IrRhPd(10$\bar{1}$0) slab in No. 164, 4.7 Å film
functional: BEEF-vdW
work function: 5.37 eV